DFT results

formula, case, method, remark, ¹¹⁵In nuclear quadrupole coupling constant (C_Q) [MHz]
amorphous InGaZnO4 of low density (4.75 g/cm³), "In atom (bonded to 6 O; to 5 O without the defect; 3.03 Å from the defect) at interstitial H (charge +1; as a hydroxyl; nearest metals Ga at 2.5 Å, In at 2.8 Å, In at 2.9 Å, In at 3.0 Å and In at 3.0 Å)", LAK on r2SCAN geometries, "such values missed their lab check, which had only other elements; a learned potential made the glass; includes a lasting rearrangement of the glass", 276